crystal  system  method  remark  result
the aqueous cleavage of the Ta-O bond of TaO(OH)2-OTaO(OH)2 (a cluster model of Ta2O5) by HO2⁻ (keeping its O-O bond)  3 further explicit waters, etchant at 1 mol/L, a path on which the metal first binds the new group  r²SCAN-D4/SMD//B3LYP-D4  this method missed its lab check; the change with temperature is unreliable; rough, as its top isn't a saddle; the metal has fewer neighbors than in many solids, so may react far more easily than its film; the metal may hold too few waters; ωB97M-V's barriers on metals are below measured ones; forms with a further bridge, which can be much lower, were left out  log10 of the Eyring rate per bond in s⁻¹ (80 °C, 1 mol/L of etchant) 3.0
aqueous cleavage of the Ga-N bond of [Ga(OH)3-NH2]⁻ (a cluster model of GaN in an alkali) by HF with H3O⁺  3 more waters included explicitly, 1 mol dm⁻³ etchant with its components already associated, metal first takes up the new ligand  ωB97M-V/C-PCM//B3LYP-D4  this method missed its lab check; the change with temperature is unreliable; the metal has fewer neighbors than in many solids, so may react far more easily than its film; the metal may hold too few waters; ωB97M-V's barriers on metals are below measured ones  log10 of the Eyring rate per bond in s⁻¹ (80 °C, 1 mol/L of preassociated etchant) 8.2
Si-H bond oxidation by H₂O₂ in aqueous solution (Si cluster model Si(SiH₃)F₂-H)  reactants plus 3 explicit H2O, etchant conc. 1 M, multistep oxidative route  r²SCAN-D4/SMD//B3LYP-D4  this method missed its lab check; the change with temperature is unreliable  log10 of the Eyring rate per bond in s⁻¹ (80 °C, 1 mol/L of etchant) 6.5
the aqueous cleavage of the Ga-O bond of Ga(OH)2(H2O)-OGa(OH)2(H2O) (a cluster model of Ga2O3) by H3PO4  3 further explicit waters, etchant at 1 mol/L, a path on which the metal first binds the new group  PBE0-D3(BJ)/SMD//B3LYP-D4  this method missed its lab check; the change with temperature is unreliable; the metal has fewer neighbors than in many solids, so may react far more easily than its film; the metal may hold too few waters; ωB97M-V's barriers on metals are below measured ones; forms with a further bridge, which can be much lower, were left out  log10 of the Eyring rate per bond in s⁻¹ (80 °C, 1 mol/L of etchant) 8.7; log10 of the Eyring rate per bond in s⁻¹ (160 °C, 1 mol/L of etchant) 8.9
HO₂⁻ oxidation of the germanium–hydrogen bond of GeH(GeH₃)(OH)-H, a cluster representing germanium, in aqueous medium  reactants plus 3 explicit H2O, etchant conc. 1 M, multistep oxidative route  r²SCAN-D4/SMD//B3LYP-D4  this method missed its lab check; the change with temperature is unreliable; ωB97M-V's barriers for Ge and SiGe are far above those from measured etch rates  log10 of the Eyring rate per bond in s⁻¹ (80 °C, 1 mol/L of etchant) 1.5
aqueous-phase acidic hydrolysis of the silicon–nitrogen bond by H₃O⁺ in silicon nitride modeled as the Si(OH)₃-NHSi(OH)₃ cluster  1 M etchant, 3 more waters treated explicitly, associative channel  PBE0-D3(BJ)/SMD//B3LYP-D4  this method missed its lab check; the change with temperature is unreliable; ωB97M-V's Si-N barriers are far below those from measured etch rates  log10 of the Eyring rate per bond in s⁻¹ (80 °C, 1 mol/L of etchant) 5.0; log10 of the Eyring rate per bond in s⁻¹ (160 °C, 1 mol/L of etchant) 4.6
splitting of the silicon–hydrogen bond of Si(GeH₃)(SiH₃)₂–H (a cluster mimicking SiGe) by the OH⁻ anion in water  1 M etchant, 3 more waters treated explicitly, associative channel  ωB97M-V/C-PCM//B3LYP-D4  this method missed its lab check; the change with temperature is unreliable  log10 of the Eyring rate per bond in s⁻¹ (80 °C, 1 mol/L of etchant) 0.9
the aqueous cleavage of the Si-O bond of Si(NHSiH3)(OSiH3)(OH)-OSiH3 (a cluster model of silicon oxynitride) by HF  3 further explicit waters, etchant at 1 mol/L, associative path  r²SCAN-D4/SMD//B3LYP-D4  this method missed its lab check; the change with temperature is unreliable  log10 of the Eyring rate per bond in s⁻¹ (80 °C, 1 mol/L of etchant) 3.8
the aqueous cleavage of the Hf-N bond of Hf(OH)3-NHHf(OH)3 (a cluster model of the oxidised surface of a nitride of Hf) by H3PO4  3 further explicit waters, etchant at 1 mol/L, a path on which the metal first binds the new group  PBE0-D3(BJ)/SMD//B3LYP-D4  this method missed its lab check; the change with temperature is unreliable; rough, as its top isn't a saddle; the metal has fewer neighbors than in many solids, so may react far more easily than its film; the metal may hold too few waters; ωB97M-V's barriers on metals are below measured ones; forms with a further bridge, which can be much lower, were left out  log10 of the Eyring rate per bond in s⁻¹ (80 °C, 1 mol/L of etchant) 3.1; log10 of the Eyring rate per bond in s⁻¹ (160 °C, 1 mol/L of etchant) 5.0
oxidation of the Si–Ge bond in the SiGe cluster model SiH(GeH₃)(SiH₃)-GeH₃ by HO₂⁻ in water  reactants plus 3 explicit H2O, etchant conc. 1 M, multistep oxidative route  LC-ωPBE-D3(BJ)/SMD//B3LYP-D4  this method missed its lab check; the change with temperature is unreliable; ωB97M-V's barriers for Ge and SiGe are far above those from measured etch rates  log10 of the Eyring rate per bond in s⁻¹ (80 °C, 1 mol/L of etchant) 0.0
aqueous reaction Zr(OH)₃-NH₂ + F⁻ (Zr–N cleavage, cluster model of an oxidized Zr nitride surface)  3 additional explicit H₂O, etchant at 1 mol L⁻¹, path starting with binding of the new group at the metal center  PBE0-D3(BJ)/SMD//B3LYP-D4  this method missed its lab check; the change with temperature is unreliable; the metal has fewer neighbors than in many solids, so may react far more easily than its film; the metal may hold too few waters; ωB97M-V's barriers on metals are below measured ones  log10 of the Eyring rate per bond in s⁻¹ (80 °C, 1 mol/L of etchant) 7.5
SiF₃–OSi(OH)₃ + H2O (aqueous Si–O cleavage assisted by NH₃, SiO₂ cluster model)  1 M etchant, 3 more waters treated explicitly, associative channel  r²SCAN-D4/SMD//B3LYP-D4  this method missed its lab check; the change with temperature is unreliable  log10 of the Eyring rate per bond in s⁻¹ (80 °C, 1 mol/L of etchant) 4.1
aqueous cleavage of the Si-Cl bond of Si(SiH3)3-Cl (a cluster model of silicon after a halogen's etch) by water (helped by F⁻)  reactants plus 3 explicit H2O, etchant conc. 1 M, direct non-adduct route  r²SCAN-D4/SMD//B3LYP-D4  this method missed its lab check; the change with temperature is unreliable; rough, as its top isn't a saddle  log10 of the Eyring rate per bond in s⁻¹ (80 °C, 1 mol/L of etchant) 4.4
the aqueous cleavage of the Si-O bond of Si(OCH3)2(CH2CH2CH3)-OCH3 by OH⁻  3 further explicit waters, etchant at 1 mol/L, associative path  PBE0-D3(BJ)/SMD//B3LYP-D4  this method missed its lab check; the change with temperature is unreliable  log10 of the Eyring rate per bond in s⁻¹ (80 °C, 1 mol/L of etchant) -1.6
nucleophilic cleavage by F⁻ of the Si–N bond in the SiH(OH)₂-NHSiH₃ cluster model of Si3N4 in aqueous media  1 M etchant, 3 more waters treated explicitly, associative channel  r²SCAN-D4/SMD//B3LYP-D4  this method missed its lab check; the change with temperature is unreliable; ωB97M-V's Si-N barriers are far below those from measured etch rates  log10 of the Eyring rate per bond in s⁻¹ (80 °C, 1 mol/L of etchant) 4.1
the aqueous cleavage of the Si-O bond of Si(OSiH3)3-OH (a cluster model of SiO2) by OH⁻  3 further explicit waters, etchant at 1 mol/L, associative path  PBE0-D3(BJ)/SMD//B3LYP-D4  this method missed its lab check; the change with temperature is unreliable  log10 of the Eyring rate per bond in s⁻¹ (80 °C, 1 mol/L of etchant) 1.4
the aqueous cleavage of the Si-Cl bond of Si(OSiH3)(OH)2-Cl (a cluster model of SiO2 with leftover Cl) by F⁻  3 further explicit waters, etchant at 1 mol/L, associative path  PBE0-D3(BJ)/SMD//B3LYP-D4  this method missed its lab check; the change with temperature is unreliable  log10 of the Eyring rate per bond in s⁻¹ (80 °C, 1 mol/L of etchant) 6.6
F⁻-induced Si–C bond rupture in Si(OH)₂F-CH₂SiH₃ (a molecular model of SiC or SiCO) in aqueous media  1 M etchant, 3 more waters treated explicitly, associative channel  DLPNO-CCSD(T)/CBS//B3LYP-D4 plus ωB97M-V/SMD solvation  this method missed its lab check; the change with temperature is unreliable  log10 of the Eyring rate per bond in s⁻¹ (80 °C, 1 mol/L of etchant) -10.2
Ta-O hydrolysis step in acidic wet etching of Ta₂O₅ (modeled by the TaO(OH)₂-OTaO(OH)₂ cluster) with aqueous H₃O⁺  microsolvated by 6 additional H2O, c(etchant) = 1 mol/L, bond hydrolysis  r²SCAN-D4/SMD//B3LYP-D4  this method missed its lab check; the change with temperature is unreliable; the metal has fewer neighbors than in many solids, so may react far more easily than its film; the metal may hold too few waters; ωB97M-V's barriers on metals are below measured ones; forms with a further bridge, which can be much lower, were left out  log10 of the Eyring rate per bond in s⁻¹ (80 °C, 1 mol/L of etchant) -1.0; log10 of the Eyring rate per bond in s⁻¹ (160 °C, 1 mol/L of etchant) 1.4
aqueous Ga(OH)₂(H₂O)-AsH₂ + OH⁻ reaction (Ga–As cleavage, GaAs cluster model)  microsolvated by 4 additional H2O, c(etchant) = 1 mol/L, bond hydrolysis  r²SCAN-D4/SMD//B3LYP-D4  this method missed its lab check; the change with temperature is unreliable; rough, as its top isn't a saddle; the metal has fewer neighbors than in many solids, so may react far more easily than its film; the metal may hold too few waters; ωB97M-V's barriers on metals are below measured ones  log10 of the Eyring rate per bond in s⁻¹ (80 °C, 1 mol/L of etchant) 1.0
Ge-H oxidation of Ge(OH)₃-H by CH3COOOH(aq)  reactants plus 3 explicit H2O, etchant conc. 1 M, multistep oxidative route  ωB97M-V/C-PCM//B3LYP-D4  this method missed its lab check; the change with temperature is unreliable; B3LYP-D4 and ωB97M-V disagree, so the saddle may be misplaced; probably too high, as this functional overestimates saddles with a long O-O bond; ωB97M-V's barriers for Ge and SiGe are far above those from measured etch rates  log10 of the Eyring rate per bond in s⁻¹ (80 °C, 1 mol/L of etchant) -9.2
Ge-O bond cleavage in GeH₃-OH by HF in aqueous solution  1 M etchant, 3 more waters treated explicitly, associative channel  PBE0-D3(BJ)/SMD//B3LYP-D4  this method missed its lab check; the change with temperature is unreliable  log10 of the Eyring rate per bond in s⁻¹ (80 °C, 1 mol/L of etchant) 2.4
aqueous Si(OH)₃-OSiH₃ + OH⁻ reaction (Si–O cleavage, SiO₂ cluster model)  no further explicit waters, etchant at 1 mol/L, associative path  DLPNO-CCSD(T)/CBS//B3LYP-D4 plus ωB97M-V/SMD solvation  this method missed its lab check; the change with temperature is unreliable; with so few waters the separated reactants lie too high, so the etchant seems too reactive  log10 of the Eyring rate per bond in s⁻¹ (80 °C, 1 mol/L of etchant) 4.3
Si-Si bond cleavage in Si(SiH₃)₂(OH)-SiH₃ (a cluster model of silicon) by HF₂⁻ in aqueous solution  1 M etchant, 3 more waters treated explicitly, associative channel  PBE0-D3(BJ)/SMD//B3LYP-D4  this method missed its lab check; the change with temperature is unreliable; rough, as its top isn't a saddle  log10 of the Eyring rate per bond in s⁻¹ (80 °C, 1 mol/L of etchant) -0.7
H₃O⁺-assisted aqueous reaction of H₃PO₄ with the low-k SiOCH model cluster Si(CH₃)₃-OSiH₃ that breaks the Si–O bond  with 3 extra waters treated explicitly, 1 mol L⁻¹ preassembled etchant, direct pathway involving no adduct  LC-ωPBE-D3(BJ)/SMD//B3LYP-D4  this method missed its lab check; the change with temperature is unreliable  log10 of the Eyring rate per bond in s⁻¹ (80 °C, 1 mol/L of preassociated etchant) -1.2; log10 of the Eyring rate per bond in s⁻¹ (160 °C, 1 mol/L of preassociated etchant) -0.3
B–O cleavage of [B(OH)F₂-OSiH₃]⁻(aq) by OH⁻(aq) (borosilicate glass cluster model)  microsolvated by 3 additional H2O, c(etchant) = 1 mol/L, dissociative path  PBE0-D3(BJ)/SMD//B3LYP-D4  this method missed its lab check; the change with temperature is unreliable; continuum solvation is poor at so high a charge  log10 of the Eyring rate per bond in s⁻¹ (80 °C, 1 mol/L of etchant) -2.1
breaking of the Si-N bond in a cluster model of SiCN, Si(NH₂)₃-N(CH₃)SiH₃, by HF with H₃O⁺ participation in the aqueous phase  3 additional explicit water molecules, 1 M preassociated etchant, associative pathway  PBE0-D3(BJ)/SMD//B3LYP-D4  this method missed its lab check; the change with temperature is unreliable; probably overstates the barrier, as another protonated group would leave first; a lower path may exist; ωB97M-V's Si-N barriers are far below those from measured etch rates  log10 of the Eyring rate per bond in s⁻¹ (80 °C, 1 mol/L of preassociated etchant) 6.6
aqueous cleavage of the P-O bond of PO(OH)2-OSi(OH)3 (a cluster model of phosphosilicate glass) by F⁻  1 M etchant, 3 more waters treated explicitly, associative channel  PBE0-D3(BJ)/SMD//B3LYP-D4  this method missed its lab check; the change with temperature is unreliable  log10 of the Eyring rate per bond in s⁻¹ (80 °C, 1 mol/L of etchant) -4.6
GeH(SiH₃)₂-H + CH3CO3H reaction in water (Ge-H bond oxidation, SiGe cluster model)  3 extra explicit waters, c(etchant) = 1 mol/L, oxidation in one step  LC-ωPBE-D3(BJ)/SMD//B3LYP-D4  this method missed its lab check; the change with temperature is unreliable; B3LYP-D4 and ωB97M-V disagree, so the saddle may be misplaced; ωB97M-V's barriers for Ge and SiGe are far above those from measured etch rates  log10 of the Eyring rate per bond in s⁻¹ (80 °C, 1 mol/L of etchant) -10.9
the aqueous oxidation of the Si-H bond of Si(NH2)3-H (a cluster model of hydrogen-rich nitride or polysilazane) by HO2⁻  3 further explicit waters, etchant at 1 mol/L, multistep oxidation  PBE0-D3(BJ)/SMD//B3LYP-D4  this method missed its lab check; the change with temperature is unreliable  log10 of the Eyring rate per bond in s⁻¹ (80 °C, 1 mol/L of etchant) 4.0
scission of the Si-N bond of Si(NH₂)F₂-N(SiH₃)₂ (a Si3N4 model cluster) by HF₂⁻ in aqueous solution  1 M etchant, 3 more waters treated explicitly, associative channel  r²SCAN-D4/SMD//B3LYP-D4  this method missed its lab check; the change with temperature is unreliable; probably overstates the barrier, as another protonated group would leave first; ωB97M-V's Si-N barriers are far below those from measured etch rates  log10 of the Eyring rate per bond in s⁻¹ (80 °C, 1 mol/L of etchant) 2.7
aqueous oxidation of the Si-Si bond of SiH(OH)-Si on an edge of a ten-atom cage cut from silicon and capped with H, as on a (100) face (a cluster model of silicon) by peracetic acid  reactants plus 3 explicit H2O, etchant conc. 1 M, multistep oxidative route  ωB97M-V/C-PCM//B3LYP-D4  this method missed its lab check; the change with temperature is unreliable; a lower path may exist  log10 of the Eyring rate per bond in s⁻¹ (80 °C, 1 mol/L of etchant) -2.0